Simulation summary

K2In2AsP in P-1, triclinic by BEEF-vdW (remark: doubtful: it includes the strain energy of another functional's geometry) => ΔH_f -0.39 eV per atom
Fe4Pt4Ni in I4/mmm by DFT (LDA) (remark: doubtful: it includes the strain energy of another functional's geometry) => ΔH_f -0.08 eV per atom
ZnMoF6 in C2/m, monoclinic by DFT-r2SCAN (remark: doubtful: it includes the strain energy of another functional's geometry) => ΔH_f -2.60 eV per atom
Ba3Li2ZnCd3Ga6 in C2, monoclinic by r²SCAN+D4 (remark: doubtful: it includes the strain energy of another functional's geometry) => ΔH_f -0.33 eV per atom
Cs2GeF2Br2Cl2 in Fmmm, orthorhombic by DFT-r2SCAN => ΔH_f -1.99 eV per atom
Y3RhPd2Sn3 in P-62m, hexagonal by PET-OMat-S (machine-learned potential) => ΔH_f -0.95 eV per atom
TiMo4 in R-3m, rhombohedral by DFT-r2SCAN => ΔH_f -0.14 eV per atom
BaI4 in P-1, triclinic by MS1 (remark: doubtful: it includes the strain energy of another functional's geometry) => ΔH_f -1.29 eV per atom